Simulation summary

When Pb2FeTaO6 (C2/m) is calculated with r2SCAN+U, the formation energy is -2.08 eV per atom.
We ran DFT-r2SCAN on ZrNbAl (Pnma) and found that its formation energy is -0.30 eV per atom.
As measured, LaCoNi4 (CaCu5 type, P6/mmm) has a formation enthalpy of -147.3 kJ/mol (298 K). We ran DFT-r2SCAN on LaCoNi4 intermetallic (Cmmm) and found that its formation energy is -0.17 eV per atom.
When actinium manganese palladium oxide (Ac2MnPdO6) (R-3) is calculated with r2SCAN+U, the formation energy is -2.62 eV per atom.